Calculated properties

compound & space group & system & theory & remark & result \\
\hline
heavily doped CdTe (F-43m) with 3.12% substitution of Te by As ([As] = 4.5×10²⁰ cm⁻³) & - & periodically repeated neutral impurity, at the pure host's r2SCAN+rVV10 lattice constants, SOC not included & LAK on r2SCAN geometries & not checked against measurements & change in VBM energy due to doping, with the host atom cores as reference 0.079 eV; Bloch character retained by the valence band edge 94 %; fraction of the valence band edge state on arsenic 5.6 %; ΔE$_{CBM}$ (doped minus undoped, host cores aligned) 0.020 eV; spectral weight retained by the conduction band edge 100 %; projection of the CBM state onto As 1.5 % \\
oxygen vacancy near the interface between a HfO$_2$/SiO$_2$ stack and Si$_{0.75}$Ge$_{0.25}$(001) strained to the silicon lattice & - & 0.3 Å into the Si0.75Ge0.25 from interface 1, the upper (001) face of Si0.75Ge0.25 against SiO2, total charge 0, reaction: Si-Si + H2S → Si-SH + H-Si & r2SCAN+rVV10 & one path at one site in one model; an end point may not be fully relaxed; the path dips below its end; not checked against measurements & E$_{FS}$ − E$_{IS}$ 1.47 eV \\
monoclinic ZrO2 & P21/c & vanadium (V, which isn't a vacancy) on Zr's site, charge -2, spin 3/2, about C1 symmetry, nucleus: O with 2 Zr at 2.00 to 2.03 Å and 1 V at 2.09 Å, 2.09 Å from the atom with the most spin & r2SCAN on HSE06 geometries & - & ¹⁷O C$_Q$ -0.46 MHz; net unpaired spin inside the atomic Voronoi polyhedron 0.033 electrons \\
niobium monocarbide (NbC) & Fm$\bar{3}$m & vacancy-mediated zinc diffusion, substitutional on the Nb site, paired with V_Nb & optB86b-vdW on r2SCAN geometries & the same calculation in r2SCAN missed its lab check & diffusion activation energy at constant vacancy concentration 4.43 eV \\
missing O atom with H added, near the boundary of amorphous ZrO$_2$ on amorphous SiO$_2$ & - & within non-crystalline ZrO$_2$, 1.2 Å from interface no. 1 & HSE06 & one site in one model; the defect moves or rebonds away from this site; a lower structure may be missing; the passivant doesn't stay bonded at the defect; includes a wider rearrangement of the stack; an unsure charge correction; its depth differs with its charge; not checked against measurements & H binding energy relative to interstitial H 4.6 Å into a-ZrO$_2$, positive if bound, E$_F$ at the VBM of a-ZrO$_2$ -0.01 eV; E$_B$, positive when bound, relative to interstitial H 4.6 Å deep in amorphous ZrO$_2$, E$_F$ at the centre of the amorphous ZrO$_2$ gap -0.01 eV \\
amorphous In-Ga oxide (In:Ga = 1:1) & - & H atom (of a hydroxyl; nearest O at 0.990 and 1.66 Å; its O has Ga at 1.98 Å (which has 5 O), In at 2.03 Å (4 O)) at interstitial H (charge +1; as a hydroxyl; nearest metals In at 2.4 Å, Ga at 2.4 Å, Ga at 2.5 Å, In at 2.6 Å and In at 3.8 Å) & LAK on r2SCAN geometries & such values missed their lab check, which had only other elements; a learned potential made the glass & NQCC C_Q for ²H 0.208 MHz; asymmetry η$_Q$ of the quadrupole coupling tensor 0.09 \\
gallium zinc oxide (amorphous, 1 Ga per 1 Zn) & - & H atom (of a hydroxyl; nearest O at 0.996 and 1.58 Å; its O has Zn at 2.00 Å (which has 5 O), Zn at 2.03 Å (4 O), Zn at 2.04 Å (3 O)) at interstitial H (charge -1; as a hydroxyl; nearest metals Zn at 2.2 Å, Ga at 2.5 Å, Zn at 2.5 Å, Zn at 2.7 Å and Ga at 3.0 Å) & r2SCAN & such values missed their lab check, which had only other elements; a learned potential made the glass; metals trap two of the electrons & NQCC C_Q for ²H 0.202 MHz; asymmetry η$_Q$ of the quadrupole coupling tensor 0.10 \\
one Cd atom on free-standing pristine monolayer 1T-TiS2 & - & where it lands & r2SCAN+rVV10 & - & Bader charge of Cd 0.67 e; nearest-neighbour Cd–S distance 2.69 Å \\
surface reaction Co(CH$_2$CHCH$_2$)(CO)$_3$* + O* ⟶ Co(CO)$_3$* + CH$_2$CHCH$_2$O* on the Co(0001) slab & - & - & harmonic transition-state theory on optB88-vdW//rev-vdW-DF2 & the same calculation in rev-vdW-DF2 missed its lab check on barriers; a ligand is bound by another atom than usual; only an estimate, as no saddle converged & log10 of the forward rate constant in s⁻¹ at 200 °C, per site at unit coverages -3.4; log10 of the forward rate constant in s⁻¹ at 300 °C, per site at unit coverages -0.5; log10 of the forward rate constant in s⁻¹ at 400 °C, per site at unit coverages 1.6; log10 of the reverse reaction rate per site in s⁻¹ at unit coverages and 300 °C 2.1 \\
GaP(110) at zero adsorbate coverage & - & etch step *GaF + HF(g) → *GaF-F + H (on 1 P) (HF splitting its H-F bond; once the site has reacted with 1 HF), 1.25 nm² surface cell & r2SCAN+rVV10 & not checked against measurements & binding energy of the reactant on the surface before reaction (negative if bound) -1.07 eV \\
O-doped cubic BN (F-43m) with 1.56% of the N sites substituted (1.3×10²¹ cm⁻³) & - & regularly spaced neutral dopants, constrained to the pristine r2SCAN cell, no SO coupling & HSE06 on r2SCAN geometries & not checked against measurements & penetration of the Fermi level into the rigid conduction band of the undoped host filled with as many electrons 0.494 eV; rigid-band density of states at the Fermi level of the undoped host at the same electron concentration 4.2e+21 per eV per cm³ \\
ZnSnO$_3$ glass & - & reaction Zn-O + HF → Zn-F + H-O of one molecule with one Zn-O bond, one typical reaction site, bond length 2.09 Å, first shell of the attacked Zn: 5 O, of the leaving O: 2 Sn and 1 Zn at 97° and 122° to the bond & PBE0-D3(BJ) on r2SCAN+rVV10 geometries & a learned potential made the glass & theoretical E$_g$(Γ) before the molecule arrives 3.16 eV \\
surface obtained by adding 7.3 Cl atoms per nm² to bare Al(111) & - & recoil ejection of AlCl2 from the surface, outward-normal kick to AlCl2 (2× Al-Cl surface bonds, Al at −2.07 Å relative to the highest atom), 0.83 nm² cell area, 0 K, one trajectory, 6.847 eV recoil, fragment comprising the kicked atoms and ligands that remained bound to them, less any that dissociated & r2SCAN molecular dynamics & the fragment may still share charge with the slab where its flight was stopped & normal-component kinetic energy of the leaving fragment at 14.95 fs 6.13 eV; normal-component kinetic energy of the leaving fragment at 29.46 fs 4.82 eV; normal-component kinetic energy of the leaving fragment at 48.85 fs 3.11 eV; normal-component kinetic energy of the leaving fragment at 71.98 fs 1.46 eV; normal-component kinetic energy of the leaving fragment at 113.08 fs 0.42 eV \\
reaction Rh(CH2CHCHCH2)(Cp)* → Rh(CH2CHCHCH)(Cp)* + H* on Rh(111) & - & - & optB88-vdW//rev-vdW-DF2 & the same calculation in rev-vdW-DF2 missed its lab check; an adsorbate's ring lies on the surface, and has nearly left its metal; DFT didn't follow the whole path & reaction barrier measured from the adsorbed reactant 0.76 eV \\
dissociation of adsorbed CH$_3$CH$_2$OH into CH$_3$CH$_2$O* and H* on Ru(0001) bearing 1.3 2,4-dimethylpentadienyl per nm² & - & 1.59 nm² cell, dmpd: 2,4-dimethylpentadienyl & harmonic transition-state theory on r2SCAN+rVV10//rev-vdW-DF2 & the same calculation in rev-vdW-DF2 missed its lab check on clean surfaces' barriers & base-10 logarithm of the forward reaction rate constant in s⁻¹ at 200 °C 8.2; base-10 logarithm of the forward reaction rate constant in s⁻¹ at 300 °C 9.0; base-10 logarithm of the forward reaction rate constant in s⁻¹ at 400 °C 9.6; log10 of the reverse reaction rate per site in s⁻¹ at unit coverages and 300 °C 2.2 \\
Si substituting for Mo at the coincidence interface of tetragonal MoSi$_2$(110) with Ti(0001) & - & a single antisite atom per 0.71 nm², 4:9 in-plane cell ratio, misoriented by 0.1°, Ti strained 2.8%/2.5% & RPBE & the same calculation in r2SCAN missed its lab check; an idealized interface, with no sites tried inside the Ti; the conductor would break within itself first & Rice–Wang ΔW$_{sep}$ per antisite atom, antisite on the Ti fracture surface, negative means embrittling 0.09 eV \\
amorphous In-Ga-Zn oxide (In:Ga:Zn = 1:1:4) & - & O atom (bonded to 1 In and 3 Zn at 1.90 to 2.34 Å), defect-free, quenched sample 5 & r2SCAN & such values missed their lab check; a learned potential made the glass; the sign means little, as η is near 1 & ¹⁷O quadrupole coupling C_Q (eQV_zz/h) 3.81 MHz; asymmetry η$_Q$ of the quadrupole coupling tensor 0.96 \\
amorphous In-Ga-Zn-O (In:Ga:Zn = 1:3:2) & - & O atom (neighbours Zn at 1.91 Å (which has 4 O), Zn at 1.94 Å (4 O), Zn at 1.97 Å (4 O), Zn at 2.01 Å (5 O)), defect-free quenched configuration #5, spectral broadening 1 eV, measured ZnO peak used as the energy calibration standard & LAK with a full core hole on r2SCAN geometries & such values missed their lab check; a learned potential made the glass & photon energy at which the O K-edge absorption cross section first reaches 0.25 Mb 531.98 eV; intensity-weighted mean energy of the O K-edge absorption (528–548 eV) 538.97 eV; O K-edge XAS peak position (1st of 4 peaks) 534.7 eV; hν at the 2nd of 4 O K-edge absorption maxima 536.8 eV; O K-edge XANES peak position (peak 3 of 4) 540.3 eV; O K-edge XAS peak position (4th of 4 peaks) 542.2 eV \\
low-cristobalite SiO$_2$ (101) facet terminated by single silanols at 4.9/nm² & - & In atom (bonded to 2 C and Cl, and to O of the surface) of intact adsorbed InMe2Cl, θ = 0.61 nm⁻² & HSE06 ΔSCF on r2SCAN+rVV10 geometries & its lab check passed, but had no case like this; its calibration, in a metal, may not carry over & E$_B$(In 3d5/2) (adsorbate-free surface E$_{vac}$ = 0, calibrated to one experimental line) 450.65 eV \\
the second transition state in the aqueous cleavage of the B-O bond of B(OH)F-OSi(OH)3 (a cluster model of borosilicate glass) by HF with HCl & - & 3 further explicit waters, etchant at 1 mol/L, its parts already together, associative path; at this point: H transfer & B3LYP-D4/C-PCM & - & B–O_LG distance (LG: leaving group) 1.515 Å; imag. freq. (abs. value) 381 cm^-1 \\
the reaction Ru(C6H6)(chd)(g) + 6 Al(C2H5)3(g) → RuAl6(s) + 2 C6H6(g) + 9 C2H4(g) + 9 C2H6(g) + H2(g) & - & chd: 1,3-cyclohexadiene & ωB97M(2) with measured sublimation enthalpies and rev-vdW-DF2's formation energy of the solid & the same calculation in ωB97M-V missed its lab check & ΔH(298 K) of reaction -1.15 eV \\
decomposition of SiBr$_3$Cl* to SiBr$_2$Cl* and Br* on the Sc/Si-terminated (010) surface of ScSi indexed with c < a < b & - & - & optB88-vdW//rev-vdW-DF2 & the same calculation in rev-vdW-DF2 missed its lab check; it probably has a faster way to split; the saddle is mainly another motion than the bond's breaking & reaction barrier measured from the adsorbed reactant 0.00 eV; TS energy vs. gas-phase reactant -3.43 eV \\
protolytic cleavage of a ligand from RhCl(PF3)2 by HN(CH3)2 yielding Rh(N(CH3)2)(PF3)2 and HCl in the gas phase & - & - & ωB97X-D3(BJ) & - & Rh-N bond length in the first product (bond formed by the reaction) 1.91 Å; MBO of the newly formed Rh–N bond in product 1 0.93; net atomic charge of Rh in the first product by Hirshfeld partitioning 0.11 e; r(H–Cl) for the bond formed in the second product 1.28 Å; Mayer bond index for the H-Cl bond formed in the second product 0.99 \\
free-standing wurtzite (P6_3mc) GaN(0001) slab with 6 cation layers & - & 2×2 slab, F⁻ on the positive side and H⁺ on the negative side, each at a coverage of 4 per 35 Å² & r2SCAN+rVV10 & not checked against measurements; unsure, as the film's gap is nearly or fully closed in r2SCAN+rVV10; rough & E(triplet) − E(singlet) 1.4 eV \\
β-gallium(III) oxide & C2/m & lithium–zirconium complex (LiGa–ZrGa), q = 0, S = 1/2, 4-fold and 6-fold coordinated Ga sites with mean O–Ga distances of 1.84 and 2.00 Å, approximate C1 symmetry & r2SCAN on HSE06 geometries & - & integrated spin density summed over all Ga sites -0.02 electrons; integrated spin density summed over all Li sites 0.00 electrons; integrated spin density summed over all O sites 1.03 electrons; integrated spin density summed over all Zr sites 0.00 electrons \\
4H-SiC & P63mc & Be on Si's site next to Mg on Si's site, in its lowest form at each charge & HSE06 & the spin is unsure; its two charges lie on unlike sites or axes; not checked against measurements & (-/2-) thermodynamic transition level above the valence band edge 1.13 eV; pressure coefficient of the (-1/-2) charge transition level with respect to the valence band edge 1 meV/GPa; pressure derivative of the (-1/-2) level depth below the conduction-band minimum 2 meV/GPa \\
Cd-substituted 4H-SiC (P63mc, 6.25% of C atoms replaced, dopant density 3.0×10²¹ cm⁻³) & - & neutral dopant in a periodic supercell, hexagonal site with 4 Si neighbors, undoped r2SCAN lattice parameters, 3m site symmetry, without SOC & HSE06 on r2SCAN geometries & not checked against measurements; the structure may be peculiar to so small a cell; another form is close in energy, and other methods may prefer it; the conduction band edge is ill-defined & energy shift on doping of the lowest component of the split conduction band minimum -2.753 eV; spectral weight of the lowest sublevel of the split CBM 14 %; dopant-induced shift of the second-lowest CBM sublevel 0.330 eV; spectral weight of the second-lowest level of the split conduction band edge 51 %; doping-induced shift of the third-lowest sublevel of the split conduction band edge 0.410 eV; spectral weight of the third-lowest split conduction-band-edge level 20 % \\
BP (F-43m) with Si on 1.56% of the B sites (6.7×10²⁰ cm⁻³) & - & periodic array of neutral dopants, at the undoped r2SCAN lattice, no spin-orbit coupling & LAK on r2SCAN geometries & the same calculation in HSE06 missed its lab check & E$_F$ − E$_V$ 1.901 eV; electron optical effective mass 0.383 m_e; Drude plasma frequency 1.55 eV \\
bare Ir(111) surface & - & ordered monolayer of the amine C4H11N (R-NH2 → RNH2*, R = butyl), surface density 5.24 molecules per nm², 1 in each cell & optB88-vdW on rev-vdW-DF2 geometries & not checked against measurements; noisy by about 0.05 eV & WF of the uncoated surface 5.77 eV \\
the gas-phase protolysis Rh(CH3O)2F4 + CH3OH → Rh(CH3O)3F3 + HF & - & - & ωB97M-V//ωB97X-D3(BJ) & this method missed its lab check on transition metals' reaction enthalpies & H(products) − H(reactants) at 298 K -52.2 kJ/mol; Gibbs free energy of reaction at 100 °C and 1 bar -36.6 kJ/mol; Gibbs free energy of reaction at 200 °C and 1 bar -32.7 kJ/mol; Gibbs free energy of reaction at 300 °C and 1 bar -29.0 kJ/mol; Gibbs free energy of reaction at 400 °C and 1 bar -25.5 kJ/mol \\
zircon-type hafnium orthosilicate & - & sodium substitutional on silicon (NaSi), Δμ$_i$ = 0 for all elements, relative to the elemental phases & HSE06 & not checked against measurements & formation energy E$_f$ of the defect with charge -3 for a Fermi level at the top of the valence band 19.36 eV \\
heavily doped GaSb (F-43m) with 1.56% substitution of Ga by C ([C] = 2.7×10²⁰ cm⁻³) & - & periodically repeated neutral impurity, at the pure host's r2SCAN+rVV10 lattice constants, SOC not included & r2SCAN & not checked against measurements & L-valley energy relative to the conduction band minimum in the undoped host 0.194 eV; energy separation of the Δ valley at 0.81 ΓX from the conduction band edge in the undoped material 0.558 eV \\